gaseous BMe2(PH3)⁻, singlet, anion of: dimethyl(phosphine)boron / ωB97X-D3(BJ) / B-C distance (center to ligand) 1.593 Å / B-P distance 1.850 Å / C-B-C angle 119 degrees / C-B-P angle 121 degrees
the reaction CN* → C* + N* on Rh(111) precovered with 4.0 C per nm², 1.01 nm² cell / RPBE//rev-vdW-DF2 / reverse activation barrier from the separately adsorbed products 1.55 eV / energy of the transition state less that on the clean surface, both relative to the gas 0.77 eV
dissociation of adsorbed CH2C(C)NH2 into adsorbed CHC(C)NH2 and H on Co(0001) / r²SCAN+rVV10//rev-vdW-DF2 (remark: not checked against measurements) / reaction energy (each species adsorbed separately) 0.04 eV
zincblende InP in F-43m, No. 216, lithium interstitial (Li_{i}) / HSE06 hybrid DFT (remark: a lower state may be missing; this method missed its lab check) / highest stable charge 1 e / lowest stable charge 0.00 e
amorphous InGaZnO4 generated with a cooling rate of 270 K/ps, In atom (bonded to 5 O; 3.38 Å from the defect) at interstitial H (charge +1; as a hydroxyl; nearest metals In at 2.5 Å, Zn at 2.5 Å, Zn at 2.7 Å, Zn at 2.7 Å and In at 2.7 Å) / HSE06 on r²SCAN geometries (remark: such values missed their lab check, which had only other elements; a learned potential made the glass) / quadrupole coupling C_Q of ¹¹⁵In 391 MHz
α-TeO2 in P41212, interstitial Li / r2SCAN meta-GGA (remark: this charge state isn't settled) / distance from the Li atom to its nearest neighbour, O (charge -1) 1.94 Å
adsorbed CH3N(CH3)CH2CN(CH2)CH3 on Al/Co-terminated CoAl(110) / optB88-vdW//rev-vdW-DF2 (remark: the same calculation in rev-vdW-DF2 missed its lab check) / formation energy (against CH4(g), NH3(g) and H2(g)) 5.24 eV
hydrogenated amorphous silicon carbonitride (a-SiCN:H, 21 at.% H, Si46N32C26H28 cell), reaction Si-H + NH3 → Si-NH2 + H2 of one molecule with one Si-H bond, local environment of one typical 1.48 Å bond: 1 H, 1 N and 2 C around the attacked Si, 1 Si on the leaving H / PBE0-D3(BJ) on r²SCAN+rVV10 geometries (remark: the same calculation in r2SCAN+rVV10 missed its lab check on reaction energies; the glass is a bond-switching model; this glass's gap and easiest reactions may be those of defects) / reaction energy (from the free gas and the empty glass, with the by-product removed to the gas, negative if favourable) 0.02 eV
gas-phase reaction AlF → Al + F / PBE0-D3(BJ) (remark: not checked against measurements) / reaction enthalpy at 298 K 650.6 kJ/mol / reaction entropy at 298 K and 1 bar 108 J/(mol K)
polar orthorhombic (Pca21) ZrO2 with Gd on 12.5% of the cation sites and Nb on 12.5% of the cation sites, stress-free, one quasi-random Zr24Gd4Nb4O64 cell / r2SCAN meta-GGA (remark: not checked against measurements; uncertain, as one strain is very soft) / Hill bulk modulus 150 GPa / Hill shear modulus 88 GPa
yttrium–lead neutral-atom pair in isolation, lowest-energy electronic solution found, head-on encounter, energy as ECM / scalar-relativistic r²SCAN (remark: not checked against measurements) / distance of closest approach (at 300 eV) 0.990 Å / distance of closest approach (at 1000 eV) 0.737 Å / distance of closest approach (at 3000 eV) 0.535 Å
the gas-phase reaction Hf(CH3O)(MeCp)2(CH3) + SiH3NHSiH3 → Hf(N(SiH3)2)(CH3O)(MeCp)2 + CH4, second reactant: a molecular model of an imide bridge; surface modeled: silicon nitride / transition-state theory with Eckart tunneling on ωB97M-V//ωB97X-D3(BJ) (remark: not checked against measurements) / log10 of the reaction probability per collision (100 °C, high-pressure limit) -20.6 / log10 of the reaction probability per collision (200 °C, high-pressure limit) -18.1 / log10 of the reaction probability per collision (300 °C, high-pressure limit) -16.4 / log10 of the reaction probability per collision (400 °C, high-pressure limit) -15.2
hydroxylated α-cristobalite SiO2(101) with 4.9 single silanols per nm², reaction O-WCl4* + GeH4 → O-WHCl3* + GeH3Cl (ligand swap with a co-reactant; following O-H* + WCl5 → O-WCl4* + HCl; the grafted W is bonded to one O and one OH of the surface), A = 1.63 nm² per surface cell / rev-vdW-DF2//r²SCAN+rVV10 (remark: not checked against measurements) / activation barrier (from the adsorbed state) 0.94 eV / transition-state energy (relative to the separated reactants) 0.67 eV / reverse barrier (from the adsorbed products) 0.55 eV
rhombohedral LiNbO3 in R3c, No. 161, LiNbO3 prototype, [0001] compression, all other stresses zero / r2SCAN meta-GGA (remark: past the first instability in r2SCAN) / true compressive stress (at 27% compressive strain) 53.6 GPa / true compressive stress (at 28% compressive strain) 54.9 GPa / true compressive stress (at 28.5% compressive strain) 55.3 GPa / true compressive stress (at 29% compressive strain) 55.9 GPa / true compressive stress (at 29.5% compressive strain) 56.4 GPa / true compressive stress (at 30% compressive strain) 57.3 GPa
RuO(dmpd) adsorbed on Ru(10-15), dmpd: 2,4-dimethylpentadienyl / RPBE//rev-vdW-DF2 (remark: the same calculation in rev-vdW-DF2 missed its lab check) / formation energy (against Ru(s), CH4(g), H2O(g) and H2(g)) 6.58 eV
a-Ga-Zn-O (cation ratio Ga:Zn = 1:5), Zn atom (neighbours O at 1.93, 1.99 and 2.01 Å; nearest metal Zn at 2.81 Å; 2.44 Å from the defect) at an O vacancy holding one H (charge 0; as H on metal; the missing O was bonded to 5 Zn; nearest metals Zn at 2.0 Å, Zn at 2.2 Å, Zn at 2.2 Å, Zn at 2.4 Å and Zn at 2.4 Å) / LAK on r²SCAN geometries (remark: a learned potential made the glass; it may ionize in a larger cell; this form is never the stable one in HSE06) / net s spin on the atom (in its PAW sphere) 0.049 electrons / net p spin on the atom (in its PAW sphere) 0.043 electrons / net d spin on the atom (in its PAW sphere) 0.013 electrons
ClF3 adsorbed on the hydroxylated anatase TiO2 (001) surface (4.7 terminal OH nm⁻²), molecular adsorption, coverage 0.78 nm⁻² / r²SCAN+rVV10 (remark: partly dissociated, with a bond stretched by over 18%; the real surface's reconstruction is left out) / deformation energy of the surface 2.00 eV / deformation energy of the adsorbate 1.71 eV / interaction energy of the deformed adsorbate and surface -4.83 eV / nonlocal dispersion term of the adsorption energy -0.33 eV / zero-point energy change on adsorption 0.03 eV / highest harmonic wavenumber of the adsorbate 627 cm-1
H at an interstitial site in amorphous Ga-Zn oxide (Ga:Zn = 5:1 at. ratio), simulation cell of 174 atoms, sample ID 2 / HISS + transition-state theory with r²SCAN prefactors (remark: a learned potential made the glass; the activation energy is too high, to judge by measurements) / log10 of the defect's diffusivity in cm²/s (charge +1, at 100 °C) -15.3 / log10 of the defect's diffusivity in cm²/s (charge +1, at 200 °C) -12.5 / log10 of the defect's diffusivity in cm²/s (charge +1, at 300 °C) -10.7 / log10 of the defect's diffusivity in cm²/s (charge +1, at 400 °C) -9.5
tetragonal ZrNi2Al5 in I4/mmm, No. 139 / r²SCAN + Boltzmann transport (remark: this method missed its lab check) / phonon-limited resistivity at 295 K (along a) 10.9 μΩ cm / phonon-limited resistivity at 295 K (along c) 25.1 μΩ cm / phonon-limited resistivity at 295 K (averaged over directions) 13.5 μΩ cm
fluorinated α-Al2O3(0001) with 15.3 F/nm², reaction Al(HCOO)* + 2 F* → Al vacancy + AlF2(HCOO)(g) at a top Al atom (originally bonded to 3 O and 3 F), surface area of 1.37 nm² per cell / ωB97M-V//r²SCAN+rVV10 (remark: not checked against measurements) / desorption energy of the etch product 3.79 eV
the aqueous cleavage of the Si-H bond of SiH(GeH3)F-H (a cluster model of SiGe) by HF2⁻, 3 further explicit waters, etchant at 1 mol/L, associative path / PBE0-D3(BJ)/SMD//B3LYP-D4 (remark: this method missed its lab check; in ωB97M-V/SMD it lies below a neighboring minimum, so is no barrier from that side) / Gibbs energy of the first transition state relative to the separated reactants (Si-F forms and H transfer, 25 °C) 27.5 kJ/mol
germanium-doped GaAs (F-43m) with a dopant concentration of 3.4×10²⁰ atoms/cm³ (1.56% of the gallium replaced), neutral dopants in a periodic supercell, lattice constants fixed at the undoped r2SCAN values, -43m site symmetry / r2SCAN meta-GGA (remark: not checked against measurements) / mean nearest-neighbor distance of Ge 2.485 Å / displacement of Ge from the lattice site 0.00 Å / mean nearest-neighbor distance of the replaced atom in the undoped host 2.454 Å
Co(CH2CHCH2)(CO)2* on Si-terminated CoSi2(111) / r²SCAN+rVV10//rev-vdW-DF2 (remark: the same calculation in rev-vdW-DF2 missed its lab check; some starts fell apart, so it may be short-lived) / formation energy (against Co(s), CH4(g), H2O(g) and H2(g)) 6.32 eV
hexagonal TaN in P-6m2, No. 187, WC-type crystal, [0001] shear loading on (10-10), cell otherwise free to relax / r2SCAN meta-GGA / strain energy (at 1.4% shear strain) 1.7 meV/atom / strain energy (at 3.5% shear strain) 10.3 meV/atom / strain energy (at 7% shear strain) 40.4 meV/atom / strain energy (at 10.5% shear strain) 87.9 meV/atom / strain energy (at 12.2% shear strain) 116.6 meV/atom / strain energy (at 14% shear strain) 147.6 meV/atom
a-In-Zn-O (cation ratio In:Zn = 1:5), Zn atom (neighbours O at 1.86, 1.93 and 1.96 Å; nearest metal Zn at 2.85 Å; 3.99 Å from the defect) at interstitial H (charge +1; as a hydroxyl; nearest metals Zn at 2.3 Å, Zn at 2.4 Å, Zn at 2.4 Å, Zn at 2.5 Å and Zn at 2.9 Å) / r2SCAN meta-GGA (remark: not checked against measurements; a learned potential made the glass; includes a lasting rearrangement of the glass; without the cell's charged background, about 0.2 eV higher per unit of positive charge; with the core hole its sign may differ) / initial-state Zn 1s binding-energy shift (relative to its element's mean in the defect-free film) 0.67 eV / initial-state Zn 1s binding-energy shift (relative to the same atom without the defect) -0.36 eV
GaAs (F-43m) with 6.25% of the Ga atoms replaced by Zn (1.4×10²¹ cm⁻³), non-SOC calculation, ordered array of neutral impurities, host at its undoped r2SCAN lattice constants / HSE06 on r²SCAN geometries (remark: not checked against measurements) / Fermi level below the valence band edge 0.339 eV / Fermi level below the conduction band edge 1.620 eV
bare platinum(111), reaction RuCpEt(CO)2 → Ru(C5H5)Et(CO)* + CO* (RuCpEt(CO)2 = dicarbonyl(cyclopentadienyl)(ethyl)ruthenium), surface cell area 1.07 nm², p = 10 Pa / transition-state theory on r²SCAN+rVV10 (remark: this method missed its lab check on sticking probabilities; its electronic state is in doubt) / log10 of the net rate per site in s⁻¹, ignoring competing reactions (150 °C) 4.2 / log10 of the net rate per site in s⁻¹, ignoring competing reactions (250 °C) 4.1 / log10 of the net rate per site in s⁻¹, ignoring competing reactions (350 °C) 4.0 / log10 of the net rate per site in s⁻¹, ignoring competing reactions (450 °C) 3.7
orthorhombic RhSn2 in Cmce, No. 64, crystal structure from r²SCAN, cell edges b, c, a in order of increasing length / LAK + Boltzmann transport with a constant mean free path (remark: the same calculation in r2SCAN missed its lab check; so anisotropic that a polycrystal's value can lie far from the mean) / apparent carrier density from the size of the mean Hall coefficient at 295 K 1.32 ×10²² cm⁻³ / Hall mobility at 295 K per nm of mean free path 2.08 cm²/(V s)
gaseous Mo(CO)5(OH2), name: aquapentacarbonylmolybdenum / ωB97M-V without VV10//ωB97X-D3(BJ) (remark: not checked against measurements) / mean static electronic polarizability 19.9 Å³
polar orthorhombic (Pca21) HfO2 with Ba on 3.12% of the cation sites and compensating vacancies on 1.56% of the O sites, (111) film at 0% biaxial strain, one quasi-random Hf31BaO63 cell, uniform polarization reversal with the polar and spacer layers swapping roles / DFT-LDA (remark: not checked against measurements) / energy of the reversed state relative to the start, with the dopants left in place 32.5 meV per formula unit / spontaneous polarization (half the charge switched along c) 52.5 μC/cm²
hydroxylated wurtzite ZnO(0001), with 5.6 bridging OH per nm², after adsorbing 3.7 HCl per nm², reaction HCl(g) → HCl(surface, split or whole), 1.08 nm² cell / RPBE//r²SCAN+rVV10 (remark: not checked against measurements; a rebuilt layer, which a real surface needn't reach; the polar slab has an unscreened field) / mean reaction energy (from zero up to this coverage) -1.56 eV / mean reaction energy (from 1.9 per nm² up to this coverage) -1.33 eV
gaseous AlMe2(NMe3)⁺, singlet, cation of: dimethyl(trimethylamine)aluminium / ωB97X-D3(BJ) / Al-C distance (center to ligand) 1.922 Å / Al-N distance 1.971 Å / C-Al-C angle 137 degrees / C-Al-N angle 112 degrees